With DFT-r2SCAN, we obtain for Mg3Ag2 (I4/mmm, #139) a bulk modulus of 61 GPa.
With DFT-r2SCAN, we obtain for Li3As (P63/mmc) a bulk modulus of 37 GPa.
With DFT-r2SCAN, we obtain for CaFe4O6 (Cmcm, #63) a bulk modulus of 180 GPa.
Calculations on Ti2Co7 (Fmmm, #69) with DFT-r2SCAN yield a bulk modulus of 179 GPa.